Q: What does PET-OMAD-S+D3(BJ) (machine-learned potential) give for Ga2AlPAs2 [P3m1]?
A: The formation energy is -0.33 eV/atom.

Q: What does HSE03 give for a sheet of ScCl3?
A: The VBM depth below vacuum is 9.00 eV.

Q: What does LDA give for the (11-20) surface of CdZnSeTe [R3m] (12.7 Å film)?
A: The VBM depth below vacuum is 5.34 eV.

Task: estimate the PBE+D3(BJ) result for a sheet of SnO2 [P-3m1] (1-layer-thick film).
Answer: mean nearest-neighbour (NN) spacing 2.121 Å, distance between the outermost atomic planes 2.035 Å and a-axis lattice constant 3.223 Å

Task: estimate the PBE result for Cd2In2AlGaO8 [C2/m].
Answer: formation energy -1.72 eV/atom

Q: What does r²SCAN+D3(BJ) give for the (10-10) wurtzite AlN surface [P63mc] (16.3 Å slab)?
A: The VBM depth below vacuum is 5.80 eV.
Measurements on AlN (P63mc) find an ionisation energy of 9.5 eV (air-exposed epitaxial film, unchanged after sputter and anneal, synchrotron ARUPS).

Task: estimate the r²SCAN+SOC result for a Ta_V center in D022 VAl3 [I4/mmm] (11.1% Ta doping).
Answer: density of electronic states g(E) within roughly 0.4 eV on either side of the Fermi level 0.197 states/eV per atom

Q: What does PBEsol give for a neutral Zr_Ti center in HfZrTiN3 [P3m1] (24 atoms/cell)?
A: The density of electronic states g(E) within roughly 0.4 eV on either side of the Fermi level is 0.331 states/eV per atom.

Q: What does PBEsol give for the (0001) surface of β-Ge3N4 [P63/m] (7.8 Å film)?
A: The conduction band minimum below the vacuum level is 5.39 eV.

Q: What does r²SCAN give for the (10-10) surface of alpha-quartz SiO2 [P3121] (11.6 Å film)?
A: The surface formation energy is 2.72 J/m^2.
Experimentally, the (10-10) surface of SiO2 (P3121) has a surface energy of 1.03 J/m² (quartz, (10-10) face).

Task: estimate the PBEsol result for LiMg7 [P-6m2] (under +0.5% of biaxial strain in the (0001) plane).
Answer: a-axis lattice constant 6.373 Å and cell length c 5.052 Å

Task: estimate the PBEsol result for the (110) surface of zinc-blende AlAs [F-43m] (12.2 Å film).
Answer: VBM depth below vacuum 5.33 eV
Measurements on AlAs (F-43m) find an ionisation energy of 6 eV.